Computed values

- SiH4 adsorbed on hydroxylated monoclinic HfO2(-111), with 2.3 terminal OH and 2.3 bridging OH per nm², coverage 0.76 per nm², intact: RPA@PBEsol//r2SCAN+rVV10 (remark: not checked against measurements) electronic adsorption energy ΔE_ads, exothermic negative -0.24 eV